{"formula": "CoFe2Ni", "sg": "I4/mmm, no. 139", "xc": "LDA+SOC", "DOS near EF (about ±0.2 eV) [states/eV per atom]": 1.523, "largest local magnetic moment (spin contribution) [μ_B]": 2.142, "largest absolute orbital contribution to an atom's magnetic moment [μ_B]": 0.049}
{"formula": "As4BeGe2Hg", "sg": "I-42m, no. 121", "xc": "DFT (r2SCAN)", "DOS near EF (about ±0.2 eV) [states/eV per atom]": 0.045}
{"formula": "GeLi8", "sg": "I4/mmm, no. 139", "xc": "WC", "DOS near EF (about ±0.2 eV) [states/eV per atom]": 0.325}
{"formula": "NiPdSi5Sr", "sg": "Imm2, no. 44", "xc": "AM05", "DOS near EF (about ±0.2 eV) [states/eV per atom]": 0.289}
{"formula": "SrRh2Se6", "sg": "P-31m", "xc": "DFT (LDA)", "DOS near EF (about ±0.2 eV) [states/eV per atom]": 0.392}
{"formula": "Zr3NiO", "sg": "Cmcm", "case": "+2.25% biaxial strain in the (010) plane, other dimensions held", "xc": "DFT-PBEsol", "remark": "doubtful: the average over energy may be far from the value at the Fermi level itself, and can even change the other way", "DOS near EF (about ±0.2 eV) [states/eV per atom]": 0.691}
{"formula": "ordered CdS0.25Se0.25Te0.5", "sg": "C2/m, no. 12", "xc": "DFT (r2SCAN)", "DOS near EF (about ±0.2 eV) [states/eV per atom]": 0.217}
{"formula": "ZnIrH6", "sg": "R-3", "xc": "vdW-DF-C09", "DOS near EF (about ±0.2 eV) [states/eV per atom]": 0.181}
{"formula": "Co2Cu3Ti3", "sg": "P-62m, no. 189", "xc": "rSCAN", "DOS near EF (about ±0.2 eV) [states/eV per atom]": 0.573}
{"formula": "AgPd3Sc2", "sg": "P4mm, no. 99", "case": "+2% isotropic strain within the (001) plane", "xc": "DFT (LDA)", "DOS near EF (about ±0.2 eV) [states/eV per atom]": 0.594}
{"formula": "HfN4Sc3", "sg": "Cmmm, no. 65", "case": "-1% [001] uniaxial strain", "xc": "hybrid DFT (HSE06)", "DOS near EF (about ±0.2 eV) [states/eV per atom]": 0.114}
{"formula": "Pt3Ti", "sg": "Pmmn, no. 59", "xc": "DFT (LDA)", "DOS near EF (about ±0.2 eV) [states/eV per atom]": 0.442}